Task: estimate the RPBE//rev-vdW-DF2 result for CH2CCHCCH on the Al-terminated (001) surface of θ-phase CuAl2 (remark: the same calculation in rev-vdW-DF2 missed its lab check).
Answer: energy of adsorption (negative = exothermic) -2.43 eV and formation energy w.r.t. CH4(g) + H2(g) 7.22 eV

Q: What does rev-vdW-DF2//r2SCAN+rVV10 give for CoCp2 adsorbed on hydroxylated anatase TiO2(001), with 4.7 terminal OH per nm² (coverage 0.78 per nm², intact) (remark: not checked against measurements; the gap nearly closes, so it's sensitive to the cell and method; the real surface's reconstruction is left out)?
A: The adsorption energy, defined as E(adsorbate/surface) − E(surface) − E(free adsorbate) is -1.28 eV.